DFT results

Crystal  Space group  Case  Method  Calculated band gap [eV]
monoclinic Zn8AgAu  P2/m  cell parameters taken from Ni8AgAu  LDA  0.0